First-principles data

Crystal	System	Functional	Remark	Total electron ionization (EI) cross-section maximum [Å²]	Electron energy at which the ionization cross section peaks [eV]
gaseous HfH(NMe2)3	name: tris(dimethylamido)hydridohafnium	binary-encounter-Bethe (BEB) theory on G0W0 levels//ωB97X-D3(BJ)	not checked against measurements	31.7	72